Calculated properties

Within r²SCAN, Nb₂Ni₇ [C2/m] is found to have a density of states within about 0.2 eV of the Fermi level of 0.722 states/eV per atom. Li₂ScTe₄Y [Cmmm] was studied in r²SCAN, where its density of states within about 0.4 eV of the Fermi level equals 0.201 states/eV per atom and its energy relative to the P2/m order equals 96.71 meV/atom. Within PET-OMat-S (machine-learned potential), Ni3CuAl4 [Pmmm] is found to have a volume of 12.3 Å³ per atom. Ag₃CuSr₄Zn₂ [Cm] ((001) plane strained biaxially by +2%, remaining dimensions unchanged) was studied in r²SCAN, where its mean distance to the nearest neighbour equals 2.863 Å, its shortest distance from Sr to its first shell of neighbours equals 3.278 Å and its longest distance from Sr to its first shell of neighbours equals 4.076 Å.